Simulation summary

Calculations on Sb substituting for Te (Sb_{Te}) (next to 1 Ag and 2 In) in AgIn5Te8 [P-42m] (1 in 16) with HSE06 yield a ΔE_sub of 1.33 eV.

Calculations on a neutral Mn-site vacancy (V_{Mn}) (12-fold site) in TiMn12 [C2/m] (26-atom cell) with r2SCAN yield an electronic density of states near the Fermi level (within about 0.4 eV) of 1.256 states/eV per atom.

Calculations on Pt substituting for Rh (Pt_{Rh}) in CsCl-type rhodium aluminide (1 in 16) with PBEsol yield an electronic density of states near the Fermi level (within about 0.4 eV) of 0.386 states/eV per atom.

With HSE06, we obtain for the (010) facet of Mg2La3Au3Sn [Amm2] (13.1 Å film) a calculated Eg of 0.00 eV.